Calculated properties

compound; space group; case; theory; remark; result
Ca5Ag; C2/m; -; PBEsol; -; formation energy -0.07 eV per atom
AgHg2GaSeS3; Cm; -; r2SCAN; -; θ_D from the mean sound velocity 185.0 K
Li2TaO3; C2/m; (010) face, 8.8 Å film; WC; -; computed E_g^dir 1.456 eV
La5Si3O; P63/mcm; O-site S, 1 in 4; AM05; -; DOS near E_F (about ±0.4 eV) 0.669 states/eV per atom
Cd7STe6; R3m; Cd-site Ga (site 5 of 7), 1 in 21; r2SCAN; doubtful; substitution energy 1.02 eV
AgAu3Sn2S4Te2; P1; -; HSE06; -; computed bandgap energy 1.31 eV
KCeSe4; P4/nbm; (100) surface, 6.3 Å film; EV93; -; largest on-site spin moment 0.869 Bohr magnetons
Sr2LuBiO6; P21/c; Y substituting for Lu, 1 in 4; r2SCAN+D3(BJ); -; substitution energy 0.05 eV
LiCa5Zn5Sn; Imm2; -; PBEsol; -; "volumetric mass density 4.004 g cm⁻³; average nearest-neighbour interatomic distance 2.926 Å; unit-cell edge length a 4.995 Å; b-axis length 15.15 Å; lattice constant c 7.155 Å; average distance from Ca to its 14 nearest neighbors 3.317 Å"
Sn5Ge7; P2; neutral missing Ge atom (site 4 of 4), 24-atom cell; r2SCAN+D3(BJ); -; DOS near E_F (about ±0.4 eV) 0.239 states/eV per atom
PtS (platinous sulfide); P42/m; S-site C, 1 in 16; r2SCAN; -; substitution energy 4.12 eV
Zr2TiFe2Cu; I4/mmm; -; PBEsol; -; "DOS near E_F (about ±0.4 eV) 0.880 states/eV per atom; mixing energy relative to Zr3Fe2Cu and Ti3Fe2Cu in the P4/mmm structure 38.66 meV per atom"
HfTiW14; Cmmm; neutral W vacancy (site 2 of 6), 32-atom cell; r2SCAN+SOC; -; DOS near E_F (about ±0.4 eV) 0.568 states/eV per atom
Zr4N; -; (110) film, about 11 Å thick; HSE06; -; DOS near E_F (about ±0.2 eV) 0.642 states/eV per atom
SnS (stannous sulfide); P4/nmm; (001) face, 17.2 Å film; PBEsol; -; "average nearest-neighbour interatomic distance 2.599 Å; geometric slab thickness excluding atomic radii 14.72 Å; shortest interatomic contact 2.588 Å"
Mg2Zn4S5Te; Cm; -; HSE06; -; computed bandgap energy 2.06 eV
MgAu2F8; C2/m; sheet, 2 layers; HSE06+D3; -; CBM depth below vacuum 5.56 eV
Y2Pd6B; P4/mmm; neutral missing Pd atom (13-fold site), 36-atom cell; HSE06; -; DOS near E_F (about ±0.4 eV) 0.277 states/eV per atom
W2Mo2CrC5; Amm2; C-site O (site 4 of 5), 1 in 25; GAM; -; DOS near E_F (about ±0.4 eV) 0.201 states/eV per atom
CoNiCu3Al5; P4mm; -; HSE06; -; magnetization M 0.08 μB per atom
Ti5WRu6; Immm; (001) face, 6.5 Å film; r2SCAN; -; computed bandgap energy 0.00 eV
TaMnTe2; P21/c; sheet, 2 layers; r2SCAN+D3(BJ); -; DOS near E_F (about ±0.2 eV) 0.574 states/eV per atom
RbBr2Cl; Cm; (010) face, 12.8 Å film; PBEsol; doubtful; geometric slab thickness excluding atomic radii 13.06 Å
Y5RhPd4; P4/mmm; -; r2SCAN; -; mean atomic volume 21.1 Å^3/atom